Relaxed structures from a DFT study of the etch step (*O)Si(OH)3 + H2O(g) → *OH + Si(OH)4(g) (H2O breaking the last Si-O back bond, with a neighbouring group of the surface as the proton's relay; once the site has reacted with 2 H2O) on amorphous Si2N2O with 1.7 NH2, 3.4 OH and 3.4 NH per nm²

They can include metastable forms, forms that only their symmetry keeps from distorting, and reference structures, such as a clean host or a free molecule. Many lattices were held, and may come from another functional. Learned potentials proposed many of the starting structures, and made any amorphous part.

A slab (26 H, 38 N, 17 O and 34 Si atoms), relaxed in r2SCAN+rVV10 with the first 43 atoms held:
115
Lattice="10.922 0 0 0.0679 10.7905 0 0 0 27.5" pbc="T T F"
H 0.708 9.594 6
H 10.115 7.177 6.79
N 0.896 10.101 6.853
H 7.609 5.787 6.981
H 4.85 7.588 7.139
H 3.106 3.447 7.18
H 0.412 4.178 7.151
H 6.426 8.573 7.28
H 3.903 5.499 7.486
H 7.761 3.693 7.649
O 9.733 1.228 7.785
H 4.053 0.94 7.923
N 7.094 8.241 7.956
Si 10.594 10.637 7.956
N 2.712 3.195 8.079
Si 4.576 6.609 8.206
Si 7.427 6.565 8.23
Si 10.137 7.73 8.165
N 9.49 9.339 8.226
N 7.232 0.273 8.261
Si 1.631 9.395 8.302
H 3.095 9.39 8.338
N 7.762 3.069 8.437
Si 1.142 3.917 8.402
H 6.286 0.528 8.525
Si 8.35 1.501 8.583
N 0.922 7.84 8.628
Si 3.59 1.934 8.909
Si 7.85 9.495 8.861
N 6.018 6.035 9.082
N 8.939 6.819 9.06
N 0.775 10.541 9.269
N 3.588 7.161 9.469
O 0.424 2.97 9.571
N 1.164 5.246 9.554
Si 1.85 6.815 9.665
O 4.874 2.335 9.835
O 2.588 1.441 10.069
Si 8.107 3.356 10.133
N 8.503 1.684 10.305
N 9.365 4.446 10.44
Si 9.002 6.091 10.548
Si 0.161 4.258 10.594
Si 1.462 0.434 10.616
N 7.663 9.651 10.612
Si 6.16 5.456 10.717
N 6.685 3.825 10.953
Si 7.782 0.527 11.249
Si 3.834 7.196 11.18
Si 5.588 2.534 11.278
N 7.505 6.324 11.35
O 10.326 6.61 11.307
N 2.106 7.245 11.35
O 2.442 10.012 11.271
O 4.789 5.889 11.505
N 0.467 1.032 11.923
N 6.281 1.082 11.939
Si 1.792 8.762 12.079
N 0.127 9.09 12.094
O 4.404 8.372 12.15
O 4.615 3.259 12.309
N 0.378 4.021 12.347
Si 7.954 9.223 12.334
N 8.812 10.731 12.533
Si 10.401 7.63 12.585
Si 10.475 10.602 12.702
Si 0.823 2.434 12.901
Si 7.94 6.432 12.994
N 8.795 7.913 12.978
Si 5.915 0.207 13.444
N 2.429 2.35 13.415
H 4.217 5.504 13.392
N 6.626 9.36 13.43
Si 3.735 3.409 13.635
Si 10.654 5.066 13.732
N 8.898 5.167 13.695
N 0.331 6.72 13.739
N 2.317 8.637 13.722
Si 3.978 9.021 13.656
N 4.283 10.74 13.718
O 3.565 4.999 13.909
N 6.763 6.453 14.211
O 10.895 2.116 14.29
O 10.707 10.428 14.331
Si 3.236 1.181 14.439
O 6.592 1.068 14.659
Si 6.436 8.114 14.708
O 6.708 3.746 14.839
Si 1.411 7.598 14.792
N 4.335 2.462 14.947
Si 7.638 5.073 14.926
N 4.776 8.302 14.969
Si 0.327 0.833 15.236
N 0.193 4.574 15.3
Si 5.981 2.388 15.4
N 2.017 0.607 15.496
H 2.983 5.902 15.454
H 4.22 7.667 15.536
H 0.151 3.608 15.572
H 10.78 8.959 15.6
H 1.002 5.053 15.679
N 2.415 6.663 15.803
O 0.583 8.421 15.947
O 7.367 8.41 16.014
H 2.271 10.512 15.961
H 7.786 7.614 16.379
N 8.215 5.376 16.502
O 10.45 0.948 16.645
H 9.231 5.344 16.554
H 2.219 6.646 16.792
N 6.221 2.275 17.086
H 7.811 4.821 17.247
H 0.057 0.911 17.444
H 6.904 1.602 17.408
H 5.399 2.239 17.671

A slab (26 H, 38 N, 17 O and 34 Si atoms), relaxed in r2SCAN+rVV10 with the first 43 atoms held:
115
Lattice="10.922 0 0 0.0679 10.7905 0 0 0 27.5" pbc="T T F"
H 0.708 9.594 6
H 10.115 7.177 6.79
N 0.896 10.101 6.853
H 7.609 5.787 6.981
H 4.85 7.588 7.139
H 3.106 3.447 7.18
H 0.412 4.178 7.151
H 6.426 8.573 7.28
H 3.903 5.499 7.486
H 7.761 3.693 7.649
O 9.733 1.228 7.785
H 4.053 0.94 7.923
N 7.094 8.241 7.956
Si 10.594 10.637 7.956
N 2.712 3.195 8.079
Si 4.576 6.609 8.206
Si 7.427 6.565 8.23
Si 10.137 7.73 8.165
N 9.49 9.339 8.226
N 7.232 0.273 8.261
Si 1.631 9.395 8.302
H 3.095 9.39 8.338
N 7.762 3.069 8.437
Si 1.142 3.917 8.402
H 6.286 0.528 8.525
Si 8.35 1.501 8.583
N 0.922 7.84 8.628
Si 3.59 1.934 8.909
Si 7.85 9.495 8.861
N 6.018 6.035 9.082
N 8.939 6.819 9.06
N 0.775 10.541 9.269
N 3.588 7.161 9.469
O 0.424 2.97 9.571
N 1.164 5.246 9.554
Si 1.85 6.815 9.665
O 4.874 2.335 9.835
O 2.588 1.441 10.069
Si 8.107 3.356 10.133
N 8.503 1.684 10.305
N 9.365 4.446 10.44
Si 9.002 6.091 10.548
Si 0.161 4.258 10.594
Si 1.463 0.433 10.615
N 7.665 9.655 10.608
Si 6.163 5.459 10.72
N 6.685 3.826 10.951
Si 3.831 7.191 11.18
Si 7.782 0.53 11.252
Si 5.585 2.541 11.279
O 10.325 6.61 11.309
N 2.103 7.244 11.349
O 2.442 10.009 11.267
N 7.509 6.322 11.362
O 4.791 5.89 11.506
N 0.465 1.028 11.92
N 6.28 1.09 11.944
O 4.398 8.368 12.149
Si 1.792 8.761 12.078
N 0.128 9.089 12.103
O 4.61 3.269 12.305
N 0.382 4.019 12.341
Si 7.957 9.218 12.319
N 8.809 10.728 12.535
Si 10.406 7.624 12.592
Si 10.473 10.603 12.705
Si 0.825 2.433 12.894
Si 7.956 6.431 13.008
N 8.8 7.918 12.981
Si 5.901 0.193 13.428
N 2.431 2.337 13.4
H 4.211 5.507 13.42
N 6.613 9.35 13.395
Si 3.725 3.41 13.632
Si 10.673 5.052 13.731
N 8.912 5.177 13.72
N 0.337 6.71 13.743
N 2.314 8.637 13.721
Si 3.973 9.011 13.656
N 4.275 10.728 13.712
O 3.546 4.995 13.911
N 6.783 6.458 14.233
O 10.876 2.12 14.267
O 10.694 10.438 14.341
Si 3.233 1.176 14.428
O 6.577 1.005 14.686
O 6.774 3.678 14.74
Si 6.428 8.112 14.678
Si 1.418 7.593 14.793
N 4.348 2.448 14.927
Si 7.631 5.049 14.934
N 4.773 8.287 14.967
Si 0.321 0.858 15.229
N 0.349 4.483 15.23
Si 5.996 2.382 15.362
N 2.01 0.619 15.492
H 2.83 5.826 15.482
H 4.209 7.628 15.508
H 10.811 9 15.548
H 10.807 3.694 15.651
N 2.442 6.697 15.822
H 0.431 5.234 15.902
O 0.569 8.427 15.929
O 7.416 8.435 15.949
H 2.253 10.523 15.96
H 7.55 9.372 16.125
O 10.435 0.953 16.639
N 8.069 5.162 16.558
H 2.144 6.643 16.785
H 8.362 6.053 16.933
N 6.24 2.377 17.057
H 7.546 4.607 17.223
H 0.053 1.056 17.425
H 7.085 1.942 17.406
H 5.455 2.111 17.633

A slab (26 H, 38 N, 17 O and 34 Si atoms), relaxed in r2SCAN+rVV10 with the first 43 atoms held:
115
Lattice="10.922 0 0 0.0679 10.7905 0 0 0 27.5" pbc="T T F"
H 0.708 9.594 6
H 10.115 7.177 6.79
N 0.896 10.101 6.853
H 7.609 5.787 6.981
H 4.85 7.588 7.139
H 3.106 3.447 7.18
H 0.412 4.178 7.151
H 6.426 8.573 7.28
H 3.903 5.499 7.486
H 7.761 3.693 7.649
O 9.733 1.228 7.785
H 4.053 0.94 7.923
N 7.094 8.241 7.956
Si 10.594 10.637 7.956
N 2.712 3.195 8.079
Si 4.576 6.609 8.206
Si 7.427 6.565 8.23
Si 10.137 7.73 8.165
N 9.49 9.339 8.226
N 7.232 0.273 8.261
Si 1.631 9.395 8.302
H 3.095 9.39 8.338
N 7.762 3.069 8.437
Si 1.142 3.917 8.402
H 6.286 0.528 8.525
Si 8.35 1.501 8.583
N 0.922 7.84 8.628
Si 3.59 1.934 8.909
Si 7.85 9.495 8.861
N 6.018 6.035 9.082
N 8.939 6.819 9.06
N 0.775 10.541 9.269
N 3.588 7.161 9.469
O 0.424 2.97 9.571
N 1.164 5.246 9.554
Si 1.85 6.815 9.665
O 4.874 2.335 9.835
O 2.588 1.441 10.069
Si 8.107 3.356 10.133
N 8.503 1.684 10.305
N 9.365 4.446 10.44
Si 9.002 6.091 10.548
Si 0.161 4.258 10.594
Si 1.465 0.431 10.614
N 7.663 9.662 10.61
Si 6.159 5.456 10.715
N 6.69 3.826 10.951
Si 3.831 7.156 11.195
Si 7.778 0.539 11.255
Si 5.578 2.553 11.281
O 10.327 6.607 11.306
O 2.443 10.013 11.279
N 7.506 6.327 11.355
N 2.097 7.237 11.351
O 4.794 5.871 11.478
N 0.46 1.026 11.917
N 6.278 1.099 11.95
Si 1.798 8.754 12.073
N 0.131 9.088 12.1
O 4.388 8.357 12.152
O 4.6 3.277 12.297
Si 7.956 9.228 12.315
N 0.373 4.01 12.357
N 8.811 10.735 12.537
Si 10.397 7.629 12.578
Si 10.474 10.6 12.699
Si 0.838 2.42 12.89
Si 7.937 6.446 12.998
N 8.795 7.926 12.971
Si 5.906 0.209 13.434
N 2.444 2.324 13.376
N 6.62 9.369 13.401
Si 3.708 3.457 13.615
Si 10.635 5.048 13.714
N 8.885 5.184 13.701
N 0.305 6.705 13.738
N 2.31 8.627 13.726
Si 3.971 8.996 13.655
N 4.289 10.713 13.745
O 3.469 5.017 13.8
O 10.922 2.116 14.293
N 6.794 6.493 14.251
O 10.708 10.433 14.338
Si 3.25 1.192 14.419
H 3.161 5.486 14.623
O 6.576 1.028 14.692
Si 6.434 8.141 14.676
O 6.798 3.694 14.788
Si 1.398 7.572 14.762
N 4.347 2.482 14.913
Si 7.623 5.084 14.937
N 4.758 8.245 14.973
Si 0.352 0.834 15.235
H 4.337 7.357 15.231
N 0.202 4.55 15.3
Si 5.986 2.402 15.371
N 2.039 0.622 15.496
H 0.037 3.577 15.509
H 10.883 9.033 15.563
N 2.359 6.459 15.687
H 1.764 5.644 15.895
O 0.607 8.412 15.932
H 10.558 5.088 15.957
O 7.396 8.503 15.958
H 7.622 9.436 16.036
H 2.31 10.542 15.98
O 10.463 0.906 16.645
N 8.099 5.268 16.554
H 2.7 6.846 16.56
H 8.216 6.209 16.907
N 6.197 2.369 17.071
H 7.662 4.658 17.233
H 0.077 1.031 17.431
H 7.001 1.879 17.439
H 5.383 2.16 17.63

A slab (26 H, 38 N, 17 O and 34 Si atoms), relaxed in r2SCAN+rVV10 with the first 43 atoms held:
115
Lattice="10.922 0 0 0.0679 10.7905 0 0 0 27.5" pbc="T T F"
H 0.708 9.594 6
H 10.115 7.177 6.79
N 0.896 10.101 6.853
H 7.609 5.787 6.981
H 4.85 7.588 7.139
H 3.106 3.447 7.18
H 0.412 4.178 7.151
H 6.426 8.573 7.28
H 3.903 5.499 7.486
H 7.761 3.693 7.649
O 9.733 1.228 7.785
H 4.053 0.94 7.923
N 7.094 8.241 7.956
Si 10.594 10.637 7.956
N 2.712 3.195 8.079
Si 4.576 6.609 8.206
Si 7.427 6.565 8.23
Si 10.137 7.73 8.165
N 9.49 9.339 8.226
N 7.232 0.273 8.261
Si 1.631 9.395 8.302
H 3.095 9.39 8.338
N 7.762 3.069 8.437
Si 1.142 3.917 8.402
H 6.286 0.528 8.525
Si 8.35 1.501 8.583
N 0.922 7.84 8.628
Si 3.59 1.934 8.909
Si 7.85 9.495 8.861
N 6.018 6.035 9.082
N 8.939 6.819 9.06
N 0.775 10.541 9.269
N 3.588 7.161 9.469
O 0.424 2.97 9.571
N 1.164 5.246 9.554
Si 1.85 6.815 9.665
O 4.874 2.335 9.835
O 2.588 1.441 10.069
Si 8.107 3.356 10.133
N 8.503 1.684 10.305
N 9.365 4.446 10.44
Si 9.002 6.091 10.548
Si 0.161 4.258 10.594
Si 1.465 0.431 10.614
N 7.663 9.662 10.61
Si 6.159 5.456 10.715
N 6.69 3.826 10.951
Si 3.831 7.156 11.195
Si 7.778 0.539 11.255
Si 5.578 2.553 11.281
O 10.327 6.607 11.306
O 2.443 10.013 11.279
N 7.506 6.328 11.354
N 2.097 7.236 11.351
O 4.794 5.871 11.477
N 0.46 1.027 11.917
N 6.278 1.099 11.95
Si 1.798 8.754 12.073
N 0.131 9.089 12.1
O 4.389 8.357 12.152
O 4.6 3.277 12.298
Si 7.956 9.228 12.315
N 0.373 4.01 12.357
N 8.811 10.735 12.537
Si 10.397 7.629 12.578
Si 10.474 10.6 12.7
Si 0.838 2.42 12.89
Si 7.937 6.446 12.997
N 8.795 7.926 12.97
Si 5.906 0.209 13.434
N 2.445 2.324 13.377
N 6.62 9.37 13.401
Si 3.708 3.457 13.616
Si 10.635 5.048 13.714
N 8.885 5.184 13.701
N 0.305 6.705 13.738
N 2.309 8.627 13.726
Si 3.971 8.996 13.655
N 4.288 10.713 13.744
O 3.471 5.017 13.801
O 10.923 2.116 14.293
N 6.794 6.493 14.25
O 10.709 10.433 14.338
Si 3.25 1.192 14.419
H 3.16 5.486 14.624
O 6.576 1.029 14.692
Si 6.434 8.141 14.676
O 6.8 3.694 14.79
Si 1.397 7.572 14.762
N 4.347 2.482 14.914
Si 7.623 5.085 14.937
N 4.758 8.245 14.973
Si 0.353 0.834 15.235
H 4.337 7.357 15.232
N 0.201 4.55 15.3
Si 5.986 2.402 15.372
N 2.039 0.622 15.496
H 0.036 3.577 15.51
H 10.884 9.034 15.562
N 2.358 6.459 15.687
H 1.762 5.644 15.894
O 0.607 8.413 15.932
H 10.557 5.089 15.957
O 7.395 8.5 15.96
H 7.613 9.434 16.046
H 2.31 10.541 15.979
O 10.464 0.907 16.646
N 8.1 5.272 16.554
H 2.701 6.844 16.56
H 8.217 6.215 16.903
N 6.197 2.371 17.072
H 7.661 4.667 17.235
H 0.079 1.031 17.431
H 7.011 1.896 17.439
H 5.386 2.143 17.629

A slab (26 H, 38 N, 17 O and 34 Si atoms), relaxed in r2SCAN+rVV10 with the first 43 atoms held:
115
Lattice="10.922 0 0 0.0679 10.7905 0 0 0 27.5" pbc="T T F"
H 0.708 9.594 6
H 10.115 7.177 6.79
N 0.896 10.101 6.853
H 7.609 5.787 6.981
H 4.85 7.588 7.139
H 3.106 3.447 7.18
H 0.412 4.178 7.151
H 6.426 8.573 7.28
H 3.903 5.499 7.486
H 7.761 3.693 7.649
O 9.733 1.228 7.785
H 4.053 0.94 7.923
N 7.094 8.241 7.956
Si 10.594 10.637 7.956
N 2.712 3.195 8.079
Si 4.576 6.609 8.206
Si 7.427 6.565 8.23
Si 10.137 7.73 8.165
N 9.49 9.339 8.226
N 7.232 0.273 8.261
Si 1.631 9.395 8.302
H 3.095 9.39 8.338
N 7.762 3.069 8.437
Si 1.142 3.917 8.402
H 6.286 0.528 8.525
Si 8.35 1.501 8.583
N 0.922 7.84 8.628
Si 3.59 1.934 8.909
Si 7.85 9.495 8.861
N 6.018 6.035 9.082
N 8.939 6.819 9.06
N 0.775 10.541 9.269
N 3.588 7.161 9.469
O 0.424 2.97 9.571
N 1.164 5.246 9.554
Si 1.85 6.815 9.665
O 4.874 2.335 9.835
O 2.588 1.441 10.069
Si 8.107 3.356 10.133
N 8.503 1.684 10.305
N 9.365 4.446 10.44
Si 9.002 6.091 10.548
Si 0.161 4.258 10.594
Si 1.464 0.432 10.614
N 7.663 9.662 10.611
Si 6.158 5.456 10.715
N 6.69 3.826 10.952
Si 3.83 7.156 11.195
Si 7.778 0.539 11.255
Si 5.578 2.553 11.281
O 10.327 6.607 11.306
O 2.442 10.014 11.279
N 7.506 6.327 11.354
N 2.096 7.237 11.35
O 4.794 5.872 11.478
N 0.458 1.026 11.916
N 6.278 1.1 11.95
Si 1.797 8.754 12.073
N 0.13 9.089 12.099
O 4.388 8.357 12.152
O 4.598 3.279 12.294
Si 7.956 9.228 12.316
N 0.372 4.01 12.357
N 8.81 10.735 12.538
Si 10.397 7.629 12.578
Si 10.473 10.6 12.7
Si 0.836 2.419 12.889
Si 7.937 6.446 12.997
N 8.795 7.925 12.97
Si 5.906 0.21 13.435
N 2.444 2.323 13.371
N 6.62 9.37 13.403
Si 3.704 3.458 13.61
Si 10.635 5.049 13.714
N 8.885 5.186 13.703
N 0.306 6.705 13.737
N 2.309 8.628 13.726
Si 3.97 8.998 13.653
N 4.289 10.715 13.742
O 3.46 5.018 13.792
N 6.792 6.493 14.247
O 10.924 2.115 14.294
O 10.71 10.433 14.338
Si 3.251 1.194 14.416
H 3.162 5.489 14.618
O 6.574 1.031 14.694
Si 6.431 8.139 14.676
O 6.804 3.694 14.796
Si 1.398 7.572 14.762
N 4.345 2.486 14.908
Si 7.623 5.088 14.938
N 4.756 8.249 14.973
Si 0.355 0.833 15.236
H 4.331 7.366 15.244
N 0.202 4.55 15.3
Si 5.982 2.405 15.372
N 2.042 0.625 15.496
H 0.042 3.576 15.507
H 10.875 9.026 15.568
N 2.362 6.46 15.687
H 1.768 5.643 15.89
O 0.608 8.411 15.934
H 10.557 5.085 15.959
O 7.39 8.486 15.964
H 2.316 10.545 15.98
H 7.567 9.424 16.096
O 10.471 0.905 16.649
N 8.095 5.284 16.556
H 2.693 6.846 16.564
H 8.197 6.231 16.9
N 6.174 2.376 17.073
H 7.651 4.683 17.237
H 0.092 1.036 17.43
H 6.992 1.918 17.453
H 5.361 2.141 17.623
